DFT results

When the (010) Sr2SnO2S2 surface (C2/m) (5.7 Å slab) is calculated with DFT-PBEsol, the calculated Eg is 1.5 eV. When the (100) BaCo2Ge2 surface (I4/mmm) (9.9 Å slab) is calculated with DFT (LDA), the calculated Eg is 0.0 eV. We ran MS0 on the (0001) Cs2TaBr6 surface (P-3m1) (6.3 Å slab) and found that its calculated Eg is 0.0 eV. We ran PBE0-1/3 on ordered Ba0.5Sr0.5Ca2PSb (I4mm) and found that its calculated Eg is 3.3 eV. We ran OFR2 on SrGeV2O8 (C2/m) and found that its calculated Eg is 3.2 eV. When the (010) cotunnite-type europous chloride surface (8.8 Å slab) is calculated with HSE03, the calculated Eg is 3.2 eV. When K4NaLiB2P4 (Cm) is calculated with SOGGA, the calculated Eg is 1.7 eV. We ran HSE12 on CdGaAsSe (R3m) and found that its calculated Eg is 1.4 eV. When B2CSe (I-42d) is calculated with DD-r²SCANH, the calculated Eg is 1.7 eV. We ran r²SCAN+D3(BJ)-ATM on the (11-20) ordered Cd0.6Hg0.2Zn0.2S surface (R3m) (4.1 Å slab) and found that its calculated Eg is 2.3 eV. We ran OFR2 on ScCoGe (P-62m) and found that its calculated Eg is 0.0 eV. When the (010) CsPO2H2 surface (Pnma) (9.9 Å slab) is calculated with DFT-HSE06, the calculated Eg is 5.8 eV.